Calculated properties

Calculations on SnHgCuNaSe4 (space group #82) ((110) in-plane biaxial strain of +2.4%) with vdW-DF-C09 yield a volume of 28.1 Å³/atom.
Calculations on Sn2YAg (space group #123) with DFT-PBEsol yield a volume of 22.6 Å³/atom.